Computed values

| Crystal | Case | Method | Remark | Lower-limit uptake-rate ratio of hydrogen-passivated silicon to SiO2 at 150 °C (log10 scale) | Lower-limit uptake-rate ratio of hydrogen-passivated silicon to SiO2 at 250 °C (log10 scale) | Upper limit of the log10 uptake rate ratio, H-terminated Si vs. SiO2, at 150 °C | Upper limit of the log10 uptake rate ratio, H-terminated Si vs. SiO2, at 250 °C |
|---|---|---|---|---|---|---|---|
| H-Si(100) (2×1, singly terminated dimer atoms) relative to a-SiO2 at a surface OH coverage of 4.1 nm⁻² | initial uptake of HfCl4 after the inhibitor acetic acid (100 Pa; a full layer wherever it stays), at 10 Pa precursor | transition-state theory on HSE06-D3(BJ)//r2SCAN+rVV10 (no better than guessing on published processes) | r2SCAN+rVV10 missed its lab check on sticking probabilities; first steps on ideal surfaces, not a film's selectivity; one patch of a glass that a learned potential made; the limits are for a further step that takes 1 s or no time; the slab has a lower form; this approach missed its lab check on selectivity; uptake on SiO2 may be too low | -16.5 | -10.3 | -7.1 | -5.7 |